r²SCAN gives O vacancy with 2 added F atoms near the monoclinic HfO2(001)/amorphous SiO2 interface (0.8 Å into the monoclinic HfO2 from interface 2) (remark: one site in one model; a lower state of another sort isn't counted; not checked against measurements) a binding energy (positive if bound) relative to 2 free F atoms (Fermi level at the VBM of monoclinic HfO2) of 6.99 eV and a binding energy (positive if bound) relative to 2 free F atoms (Fermi level at mid-gap of monoclinic HfO2) of 11.58 eV.
HISS gives an S vacancy with 2 F atoms added near the interface between amorphous HfO2 and monolayer MoS2 (1.5 Å into the monolayer MoS2 from interface 1) (remark: one site in one model; the defect moves or rebonds away from this site; includes a wider rearrangement of the stack; not checked against measurements) a binding energy (positive if bound) relative to 2 free F atoms (Fermi level at the VBM of monolayer MoS2) of 8.67 eV.
HSE predicts that a V_O–2F complex near the Al2O3/In0.5Ga0.5As(110) interface (0.3 Å into the amorphous Al2O3 from interface 1, the upper (110) face of In0.5Ga0.5As against Al2O3) (remark: one site in one model; includes a wider rearrangement of the stack; not checked against measurements) has an energy required to remove 2 F as free atoms, with the charge staying at 0 of 9.24 eV, a binding energy relative to 2 atomic F (positive if bound), EF = 0 at the In0.5Ga0.5As VBM of 9.24 eV, an Eb relative to 2 isolated F atoms (Eb > 0 if bound), EF at midgap of In0.5Ga0.5As of 9.24 eV and an Eb relative to 2 isolated F atoms (Eb > 0 if bound), EF at the conduction band minimum of In0.5Ga0.5As of 9.24 eV.
HISS predicts that an O vacancy with added 2 F near the interface of amorphous SiO2 on β-Ga2O3(-201) (1.0 Å into the β-Ga2O3 from interface 1) (remark: one site in one model; not checked against measurements) has an energy required to remove 2 F as free atoms, with the charge staying at +1 of 8.72 eV, an energy required to remove 2 F as free atoms, with the charge staying at 0 of 11.42 eV, a binding energy (positive if bound) relative to 2 free F atoms (Fermi level at the VBM of β-Ga2O3) of 4.04 eV, a binding energy (positive if bound) relative to 2 free F atoms (Fermi level at mid-gap of β-Ga2O3) of 7.88 eV and a binding energy (positive if bound) relative to 2 free F atoms (Fermi level at the CBM of β-Ga2O3) of 11.42 eV.